DFT results

| compound | symmetry | method | remark | result |
|---|---|---|---|---|
| NiMnSb(110)/Zn₂SnO₄(010) [spinel (110)] interface | - | r2SCAN+rVV10 with HSE06 band edges | this method failed a lab check: a barrier's change between two metals on one substrate | electron barrier 0.175 eV; hole barrier 2.64 eV |
| Co3 Mn2 Si1 | P6₃/mmc | r²SCAN | - | formation energy -0.27 eV/atom |